DFT results

Task: estimate the PET-MAD-S 1.6 (machine-learned potential) result for Ru8Si3Ge9 [P1, triclinic] (remark: doubtful: the cells may differ in a second way, such as a distortion that only some of them made, so their differences needn't come from the stated change).
Answer: excess enthalpy over a mechanical mixture of P-4c2 Ru2Ge3 and P-4c2 Ru2Si3 10.65 meV/atom